Calculated properties

Cu1 Pt1 Ru1 Ta1 in F-43m
functional: r2SCAN
plasma energy: 2.76 eV
RMS Fermi velocity: 5.80 ×10⁵ m/s
ρλ: 40.2 ×10⁻¹⁶ Ω m²

C6 Nb2 Sc3 Ta1 in C2/m
functional: r2SCAN
plasma energy: 3.48 eV
RMS Fermi velocity: 6.53 ×10⁵ m/s
ρλ: 27.3 ×10⁻¹⁶ Ω m²
lowest plasma frequency ω_p: 3.32 eV
largest principal value of ω_p: 3.59 eV
ρ × λ (best axis): 25.9 ×10⁻¹⁶ Ω m²

Mg4Sn5 in I4/mmm
functional: r2SCAN
plasma energy: 6.98 eV
RMS Fermi velocity: 10.1 ×10⁵ m/s
ρλ: 10.9 ×10⁻¹⁶ Ω m²
lowest plasma frequency ω_p: 6.64 eV
largest principal value of ω_p: 7.63 eV
ρ × λ (best axis): 9.67 ×10⁻¹⁶ Ω m²

Ga2 Ti1 Zr1 in Pmmm
functional: r2SCAN
plasma energy: 4.20 eV
RMS Fermi velocity: 4.44 ×10⁵ m/s
ρλ: 14.1 ×10⁻¹⁶ Ω m²
lowest plasma frequency ω_p: 3.65 eV
largest principal value of ω_p: 4.66 eV
ρ × λ (best axis): 10.8 ×10⁻¹⁶ Ω m²

Ir1 Ti8 V2 in C2/m
functional: r2SCAN
plasma energy: 2.31 eV
RMS Fermi velocity: 2.10 ×10⁵ m/s
ρλ: 21.3 ×10⁻¹⁶ Ω m²
lowest plasma frequency ω_p: 2.07 eV
largest principal value of ω_p: 2.55 eV
ρ × λ (best axis): 17.6 ×10⁻¹⁶ Ω m²

Ca1 Ga1 In1 Pt1 in C2/m
functional: r2SCAN
plasma energy: 4.66 eV
RMS Fermi velocity: 6.59 ×10⁵ m/s
ρλ: 15.8 ×10⁻¹⁶ Ω m²
lowest plasma frequency ω_p: 3.87 eV
largest principal value of ω_p: 5.24 eV
ρ × λ (best axis): 12.9 ×10⁻¹⁶ Ω m²

Pd4 Pt5 Rh1 in P4/mmm
functional: r2SCAN
plasma energy: 6.31 eV
RMS Fermi velocity: 3.95 ×10⁵ m/s
ρλ: 5.91 ×10⁻¹⁶ Ω m²
lowest plasma frequency ω_p: 5.39 eV
largest principal value of ω_p: 6.73 eV
ρ × λ (best axis): 5.14 ×10⁻¹⁶ Ω m²

Ag4 Au1 Se2 in Cc
functional: r2SCAN
plasma energy: 2.10 eV
RMS Fermi velocity: 3.17 ×10⁵ m/s
ρλ: 38.0 ×10⁻¹⁶ Ω m²
lowest plasma frequency ω_p: 1.53 eV
largest principal value of ω_p: 2.59 eV
ρ × λ (best axis): 26.4 ×10⁻¹⁶ Ω m²

Cr1 Ni6 Zn1 in P4/mmm
functional: r2SCAN
plasma energy: 3.40 eV
RMS Fermi velocity: 2.24 ×10⁵ m/s
ρλ: 13.0 ×10⁻¹⁶ Ω m²
lowest plasma frequency ω_p: 2.62 eV
largest principal value of ω_p: 3.72 eV
ρ × λ (best axis): 10.7 ×10⁻¹⁶ Ω m²

Ag5 Sn1 Sr6 in Cmmm
functional: r2SCAN
plasma energy: 3.19 eV
RMS Fermi velocity: 4.47 ×10⁵ m/s
ρλ: 23.7 ×10⁻¹⁶ Ω m²
lowest plasma frequency ω_p: 3.12 eV
largest principal value of ω_p: 3.25 eV
ρ × λ (best axis): 22.4 ×10⁻¹⁶ Ω m²

FeRu3Ir4 in C2/m
functional: r2SCAN
plasma energy: 5.56 eV
RMS Fermi velocity: 4.30 ×10⁵ m/s
ρλ: 7.66 ×10⁻¹⁶ Ω m²
lowest plasma frequency ω_p: 4.06 eV
largest principal value of ω_p: 7.23 eV
ρ × λ (best axis): 5.02 ×10⁻¹⁶ Ω m²

Mn1 Mo4 in I4/m
functional: r2SCAN
plasma energy: 3.98 eV
RMS Fermi velocity: 3.68 ×10⁵ m/s
ρλ: 13.0 ×10⁻¹⁶ Ω m²
lowest plasma frequency ω_p: 3.62 eV
largest principal value of ω_p: 4.63 eV
ρ × λ (best axis): 9.52 ×10⁻¹⁶ Ω m²